Computed values

compound & case & theory & remark & result \\
\hline
cyclo[CCCH$_{2}$CHCCHCH$_{2}$CH]* + O* → cyclo[CCCHCH$_{2}$CHCCHCH]* + OH* on Pt(111) & - & harmonic transition-state theory on rev-vdW-DF2 & this method missed its lab check on barriers & lg(k$_{f}$/s⁻¹) at 200 °C, site-normalised, unit coverages -1.0; lg(k$_{f}$/s⁻¹) at 300 °C, site-normalised, unit coverages 1.6; lg(k$_{f}$/s⁻¹) at 400 °C, site-normalised, unit coverages 3.4; log10(k$_{rev}$/s⁻¹) at 300 °C, per site at unit coverages 2.0 \\
HCl/Cu$_{2}$O(111) (4.8 molecules nm⁻² adsorbed on the clean surface) & removal of one surface atom as H2O(g), 1.24 nm² cell & r2SCAN+rVV10 & not checked against measurements; a rebuilt layer, which a real surface needn't reach; an upper bound & removal energy at the easiest site found, with any ligands taken from the surface 0.81 eV \\
reaction of adsorbed Co(tmeda)(CH$_{3}$)Cl with adsorbed H to give adsorbed Co(tmeda)Cl and adsorbed CH$_{4}$ on Co(0001) & tmeda: tetramethylethylenediamine & r2SCAN+rVV10//rev-vdW-DF2 & the same calculation in rev-vdW-DF2 missed its lab check; the barrier may be far too high, as the path may not begin at the reactant's lowest pose; only an estimate, as no saddle converged; further bonds break past the saddle & activation barrier from reactants adsorbed at infinite separation 1.53 eV \\
clean (100)-oriented MgO surface & W atom (bonded to 4 N, and to O of the surface) of intact adsorbed W(NtBu)2(NMe2)2, coverage 0.57 per nm² & HSE06 ΔSCF on r2SCAN+rVV10 geometries & its lab check passed, but had no case like this; its calibration, in a metal, may not carry over; less sure for a transition metal in a compound & binding energy E$_{b}$ of the tungsten 4f7/2 level with respect to the vacuum level of the surface without adsorbates (calibrated to one measured line) 38.09 eV \\
H-terminated Si(100)-(2×1) (one H per dimer atom) & etch step (*Si)2(*SiH)Si• + Cl2(g) → (*Si)2(*SiH)SiCl + Cl(g) (the dangling bond taking Cl from Cl2), 1.18 nm² cell & transition-state theory on HSE06-D3(BJ)//r2SCAN+rVV10 & this method missed its lab check on barriers; its electronic state is in doubt; semilocal DFT tends to lower or remove radicals' barriers & decadic logarithm of the barrier-crossing rate constant in s⁻¹ from the adsorbed state at 25 °C 8.3; decadic logarithm of the barrier-crossing rate constant in s⁻¹ from the adsorbed state at 250 °C 9.9; decadic logarithm of the barrier-crossing rate constant in s⁻¹ from the adsorbed state at 600 °C 10.8 \\
AlN(11-20) slab, otherwise clean & reaction H2O(g) + H* → OH* + H2(g) (exchange with a surface group; the molecule's H atom bonds to the surface group's H atom, and the rest of the molecule stays on the surface) at a surface Al atom, 1.07 nm² cell & r2SCAN+rVV10 & the saddle may be that of another motion & ΔZPE‡ relative to the adsorbed pre-reaction complex -0.18 eV; ΔZPE (separated reactants → transition state) -0.06 eV \\
Y-doped tetragonal (P42/nmc) HfO$_{2}$ with Y on 12.5% of cation sites and compensating vacancies on 3.12% of O sites & clamped to the polar phase's (111) plane at -2% biaxial strain, in its own lowest orientation, one quasi-random Hf28Y4O62 cell & r2SCAN+rVV10 & not checked against measurements; the tetragonal cell is distorted, and is tetragonal only on average & mean electronic dielectric constant 4.64 \\
Ag_4 cluster on the hydroxylated (-111) surface of monoclinic HfO$_{2}$ with 2.3 nm⁻² terminal OH and 2.3 nm⁻² bridging OH & lowest flat-lying form & r2SCAN+rVV10 & - & r$_{min}$(Ag-Ag) within the cluster 2.56 Å; closest contact with a surface O atom 2.24 Å; Σq_Bader over the cluster atoms 0.11 e; cluster net spin magnetic moment from Hirshfeld analysis 0.0 μB; cluster adhesion energy referenced to the unrelaxed gas-phase cluster in its supported shape (positive means bound) 3.06 eV \\
HfO2/SiO2 on Si(001) & Si on Hf's site (charge 0; 1.9 Å into the amorphous HfO2 from the SiO2/HfO2 interface nearest the channel's lower face; nearest its centre are Si at 0.0 Å, O at 1.6 Å and O at 1.6 Å) in a stack & PBEsol on HSE06 geometries & atoms' shifts narrowly missed their lab check; one small model of the interface; includes a wider rearrangement of the stack & O 1s ΔBE due to the defect (initial state, single atom, r = 3.2 Å from the defect centre) -0.12 eV; O 1s ΔBE due to the defect (initial state, single atom, r = 3.3 Å from the defect centre) -0.93 eV; change in O 1s binding energy on introducing the defect (initial-state model, single atom, lower in value of 2 kinds of site 3.4 Å from the defect centre) 0.10 eV; change in O 1s binding energy on introducing the defect (initial-state model, single atom, higher in value of 2 kinds of site 3.4 Å from the defect centre) 0.24 eV; Hf 4f ΔBE due to the defect (initial state, single atom, r = 3.5 Å from the defect centre) 0.11 eV; Hf 4f ΔBE due to the defect (initial state, single atom, r = 3.6 Å from the defect centre) 0.09 eV \\
the gas-phase protolysis TiHBr3 + H2 → TiH2Br2 + HBr & - & collision-limit rate theory on PW6B95-D3(BJ)//ωB97X-D3(BJ) & the same calculation in ωB97M-V missed its lab check on rates; no saddle was found, and the real rate may be far lower & log10 of an upper bound on the high-pressure-limit rate coefficient in cm³ molecule⁻¹ s⁻¹ at 100 °C -34.4; log10 of an upper bound on the high-pressure-limit rate coefficient in cm³ molecule⁻¹ s⁻¹ at 200 °C -28.7; log10 of an upper bound on the high-pressure-limit rate coefficient in cm³ molecule⁻¹ s⁻¹ at 300 °C -24.9; log10 of an upper bound on the high-pressure-limit rate coefficient in cm³ molecule⁻¹ s⁻¹ at 400 °C -22.3 \\
α-cristobalite SiO$_{2}$(101) slab bearing 4.9 single silanols (≡Si-OH) per square nanometer of surface & loss peak (mostly the O-H stretch of hydrogen-bonded OH bonded to Si) in the infrared difference spectrum (after less before, reacting groups only, field normal to the surface, 20 cm-1 line width) of the step O-Ru(EtCp)* + N2H4 → O-Ru(NHNH2)* + EtCpH (earlier: Ru(EtCp)(dmpd) binds at O-H and loses dmpd as Hdmpd; dmpd = 2,4-dimethylpentadienyl), 1.6 nm² cell & r2SCAN+rVV10 & such values missed their lab check in r2SCAN+rVV10; the product may have lower forms & harmonic vibrational wavenumber ν̃ 3523 cm⁻¹ \\
the reaction Si2H6* → 2 SiH3* on Ni/Si-terminated NiSi(111) precovered with 6.9 Cl per nm² & 1.16 nm² cell & harmonic transition-state theory on optB88-vdW//rev-vdW-DF2 & the same calculation in rev-vdW-DF2 missed its lab check on clean surfaces' barriers; the surface itself rearranges; the layer rearranges into a higher form than its reference, and a lower one may exist; only an estimate, as no saddle converged & lg(k$_{fwd}$/s⁻¹) at 200 °C -3.8; lg(k$_{fwd}$/s⁻¹) at 300 °C -1.1; lg(k$_{fwd}$/s⁻¹) at 400 °C 0.8; log10(k$_{rev}$/s⁻¹) at 300 °C, per site at unit coverages -3.6; log₁₀ of the reaction probability per gas-surface collision at 300 °C, without blocking by the layer -13.8 \\